Computed values

compound & symmetry & case & method & remark & E$_{surf}$ [J m⁻²] \\
\hline
tetragonal Ti$_4$RhPd intermetallic & P4/mmm & (101)-oriented surface, d$_{slab}$ = 11.6 Å & r²SCAN & - & 2.3 \\
tetragonal cobalt germanide CoGe$_2$ & I4/mcm & (101)-oriented surface, d$_{slab}$ = 3.8 Å & GGA-PBEsol & - & 1.2 \\
orthorhombic V$_3$Cu intermetallic & Cmmm & (010)-oriented surface, d$_{slab}$ = 7.8 Å & HSE & doubtful: it includes the strain energy of another functional's geometry & 2.4 \\
orthorhombic Sc$_3$Cu intermetallic & Immm & (010)-oriented surface, d$_{slab}$ = 7.1 Å & PET-OMAD-S (machine-learned potential) & - & 1.1 \\
trigonal PtAu$_2$ intermetallic & P$\bar{3}$m1 & (11$\bar{2}$0)-oriented surface, d$_{slab}$ = 5.7 Å & PET-OMAD-S (machine-learned potential) & - & 1.6 \\
cubic barium phosphide Ba$_2$P & Fd$\bar{3}$m & (110)-oriented surface, d$_{slab}$ = 11.6 Å & r2SCAN+D3(BJ)-ATM+SOC & - & 0.6 \\
rhombohedral scandium indium gallium nitride ScIn$_3$GaN$_5$ & R3m & (11$\bar{2}$0)-oriented surface, d$_{slab}$ = 3.4 Å & AM05 & doubtful: it includes the strain energy of another functional's geometry & 1.2 \\
Ag2CuInS4 & I-4 & (100) surface, 11.2 Å film & GGA-PBEsol & - & 0.4 \\
rhombohedral Ag$_7$In$_6$ intermetallic & R$\bar{3}$m & (10$\bar{1}$1)-oriented surface, d$_{slab}$ = 14.4 Å & HSE12 & doubtful: it includes the strain energy of another functional's geometry & 0.5 \\
hexagonal scandium nickel gallium germanide Sc$_3$NiGa$_3$Ge$_2$ & P$\bar{6}$2m & (10$\bar{1}$0)-oriented surface, d$_{slab}$ = 22.9 Å & SevenNet-0 (machine-learned potential) & - & 1.0 \\
cubic CaYAgAl intermetallic & F$\bar{4}$3m & (110)-oriented surface, d$_{slab}$ = 5.1 Å & GGA-PBEsol & - & 0.9 \\
monoclinic Co$_4$PtNi$_8$ intermetallic & C2/m & (110)-oriented surface, d$_{slab}$ = 9.6 Å & HSE & doubtful: it includes the strain energy of another functional's geometry & 1.8 \\
Hf2Mn3Ga & P63/mmc & (10-10) surface, 12.7 Å film & HSEsol & doubtful: it includes the strain energy of another functional's geometry & -2.1 \\
FrLiPo & P4/nmm & (100) surface, 15.4 Å film & HSE & - & 0.2 \\
orthorhombic Al$_3$Cu$_2$NiHfSc$_2$ & Amm2 & (010)-oriented surface, d$_{slab}$ = 12.0 Å & HISS & doubtful: it includes the strain energy of another functional's geometry & 1.9 \\
InAl4N5 & I-4 & (100) surface, 7.1 Å film & HISS & doubtful: it includes the strain energy of another functional's geometry & 3.7 \\
cubic RhNiCuGa intermetallic & F$\bar{4}$3m & (110)-oriented surface, d$_{slab}$ = 10.2 Å & GGA-PBEsol & - & 2.0 \\
trigonal La$_2$Pt$_3$NiIn$_2$ intermetallic & P3m1 & (11$\bar{2}$0)-oriented surface, d$_{slab}$ = 6.9 Å & HSE & doubtful: it includes the strain energy of another functional's geometry & 1.1 \\
Ag2S3 & Fdd2 & (100) surface, 12.0 Å film & GGA-PBEsol & - & 0.5 \\
hexagonal AlNb$_4$SiC$_2$ & P$\bar{6}$m2 & (11$\bar{2}$0)-oriented surface, d$_{slab}$ = 7.8 Å & HSE & doubtful: it includes the strain energy of another functional's geometry & 2.7 \\
rhombohedral ordered W$_{0.625}$Mo$_{0.375}$ & R32 & (10$\bar{1}$0)-oriented surface, d$_{slab}$ = 8.2 Å & optB88-vdW & doubtful: it includes the strain energy of another functional's geometry & 3.6 \\
tetragonal Ru$_3$Ir$_2$NiAl$_2$ intermetallic & P4/mmm & (110)-oriented surface, d$_{slab}$ = 5.8 Å & SevenNet-0 (machine-learned potential) & - & 2.2 \\
rutile RuO$_2$ & - & (100)-oriented surface, d$_{slab}$ = 11.2 Å & GGA-PBEsol & - & 1.7 \\
Sc2Rh3Ga & P-3m1 & (10-10) surface, 3.8 Å film & PET-OMat-S (machine-learned potential) & - & 1.7 \\